Calculated properties

According to LAK on r²SCAN geometries, an O atom (bonded to 2 In and 1 Ga; 2.83 Å from the defect) at interstitial H (charge -1; as H on metal; nearest metals In at 1.9 Å, In at 2.0 Å, In at 3.6 Å, In at 3.7 Å and In at 3.7 Å) in low-density non-crystalline InGaZnO4 (mass density 5.53 g/cm³) (remark: such values missed their lab check; a learned potential made the glass; usually not the lowest form at this charge) has a C_Q (e²qQ/h) of ¹⁷O of 3.84 MHz.